PBE0@PBE gives a (110) thin film of AlAs (aluminum arsenide) (about 10 Å thick) an electron affinity of 4.05 eV.

DFT-PBEsol predicts that a NaPb(110) slab (space group #123) (11.9 Å film) has a density of states within about 0.2 eV of the Fermi level of 0.422 states/eV per atom.

HSE06@PBE gives GaIn<sub>3</sub>Se<sub>3</sub>Te (space group #8) a calculated band gap of 0.88 eV.

RPBE predicts that KNaO<sub>6</sub>Sb<sub>2</sub> (space group #146) has a bulk modulus of 33 GPa.

rev-vdW-DF2 predicts that Cl<sub>4</sub>CuFe (space group #12) has a volume of 20.8 Å³ per atom.

DFT-PBEsol gives a N<sub>3</sub>NbTa<sub>2</sub>(10-10) slab (space group #190) (13.5 Å film) a mean distance to the nearest neighbour of 2.042 Å, a distance between the film's outermost nuclei of 12.45 Å and a shortest distance between two atoms of 1.964 Å.

HSE06@PBE gives a sheet of BiSbSeTe2 (space group C2/m) (2 layers) an electron affinity of 4.30 eV.

DFT-PBEsol gives an AgAu(010) slab (space group #59) (8.1 Å film) a work function of 4.65 eV.

DFT-PBE gives C<sub>2</sub>O<sub>6</sub>Ti (space group #21) (remark: doubtful) a hole mass (harmonic mean over directions) of 2.188 m_e.

DFT-PBEsol gives a 2D slab of BiSbTe<sub>3</sub> (space group #160) (2 layers) (remark: doubtful) an ionization potential of 4.85 eV.

MACE-MPA-0 (machine-learned potential) predicts that Hf<sub>2</sub>S<sub>3</sub>Zr (space group #155) has a shear modulus (Hill average) of 96.26 GPa, a Young's modulus (Hill average) of 242.6 GPa, a highest zone-centre vibration of the computed cell of 288.1 cm⁻¹ and an energy of mixing from HfS and ZrS in the P-6m2 structure of -1.647 meV/atom.

As measured, BaO (Fm-3m) has an ionisation energy of 5 eV (photoemission threshold). WC predicts that a rock-salt barium monoxide(001) slab (space group #225) (13.7 Å film) has an ionization potential of 2.47 eV.

PBEsol+D3(BJ) gives a 2D slab of Al<sub>2</sub>SSe (space group #186) (3 layers) a cleavage energy of 0.43 J/m².

DFT (LDA) gives a Si<sub>5</sub>Sn(100) slab (space group #119) (5.9 Å film, hydrogen-capped) an electron affinity of 3.64 eV.

DFT-r2SCAN gives Al<sub>3</sub>GeMo<sub>3</sub>Si<sub>2</sub> (space group #5) a density of 6.367 g/cm³, a mean distance to the nearest neighbour of 2.580 Å, a lattice constant a of 4.758 Å, a lattice constant b of 8.251 Å, a lattice constant c of 6.611 Å and a β of the conventional cell of 90.25 °.

DFT (LDA) predicts that Mo<sub>2</sub>SSe<sub>7</sub>Ta<sub>2</sub> (space group #156) (remark: doubtful: it includes the strain energy of another functional's geometry) has a formation energy of -0.82 eV per atom.

AM05 gives a neutral F vacancy (next to 1 Fe and 2 Ni) in FeNiF4 (space group Cmmm) (24-atom cell) (remark: doubtful: the moment doesn't fit the electron count, so bands are partly filled on this k-mesh) a calculated gap between filled and empty levels of 0.000 eV.

DFT-PBE gives a neutral Ru-on-Bi antisite defect (RuBi) in BiO<sub>3</sub>Ru (space group #161) (30-atom cell) a mean outward shift of the defect site's first shell of neighbours of -0.186 Å and a largest shift of a host atom of 0.420 Å.

DFT-PBE predicts that a neutral vacant Fe site (VFe) in B2 CoFe (32-atom cell) has a mean outward shift of the defect site's first shell of neighbours of -0.013 Å and a largest shift of a host atom of 0.027 Å.

r2SCAN+D3(BJ) gives a neutral S vacancy (site 2 of 2) in WSeS (space group P-3m1) (36-atom cell) a mean outward shift of the defect site's first shell of neighbours of -0.026 Å and a largest shift of a host atom of 0.049 Å.

rev-vdW-DF2 predicts that a Co<sub>2</sub>Si<sub>2</sub>Zr(100) slab (space group #139) (7.4 Å film) has a density of states within about 0.2 eV of the Fermi level of 1.020 states/eV per atom.

DFT-PBEsol predicts that Mn substituting for Os in omeiite (OsAs2) (space group Pnnm) (under +0.5% of biaxial strain in the (010) plane, 1 in 8) has a net spin moment of the cell of 1 μB and a largest spin moment on one atom of 1.189 μB.

DFT-r2SCAN predicts that Y2Sc3InN6 (space group C2/m) has a lattice constant a of 17.08 Å, a lattice constant b of 3.308 Å and a lattice constant c of 5.742 Å.

PBE0@PBE predicts that an As<sub>2</sub>Ga<sub>3</sub>P(11-20) slab (space group #156) (7.9 Å film) has an electron affinity of 3.48 eV.

Experimentally, SiO2 (amorphous) has an electron affinity of 0.9 eV (298 K). DFT (LDA) gives an alpha-cristobalite silicon dioxide(001) slab (space group #92) (6.9 Å film) an electron affinity of 4.61 eV.

When ZnS (zincblende, F-43m) is measured, the electron affinity is 3.9 eV. DFT-PBE gives a hexagonal zinc sulphide(11-20) slab (7.7 Å film) an electron affinity of 3.60 eV.

DFT-PBE gives Mn at a substitutional site (MnIr) in hexagonal close-packed iridium (4.17% Mn) a density of states within about 0.4 eV of the Fermi level of 1.216 states/eV per atom, a spin polarisation near the Fermi level of 5.07 %, a net spin moment of the cell of 2.383 μB and a largest spin moment on one atom of 2.907 μB.

DFT-PBE predicts that a LaO<sub>8</sub>TaTi<sub>2</sub>(100) slab (space group #119) (7.1 Å film) has an electron affinity of 3.69 eV.

DFT-PBE predicts that the (001) surface of FeB-type YNi (space group Pnma) (8.2 Å film) has a work function of 3.12 eV.

DFT-r2SCAN gives a neutral Si-on-C antisite defect (Si<sub>C</sub>) (next to 4 V) in C<sub>2</sub>SiV (space group #156) (32-atom cell, from the pure elements) a formation energy of 2.83 eV.

DFT (LDA) gives CoAl2 (space group P2/m) a calculated band gap of 0.00 eV.

DFT-r2SCAN gives Ca<sub>2</sub>N<sub>2</sub>Zn (space group #139) a mean electron effective mass of 1.20 electron masses.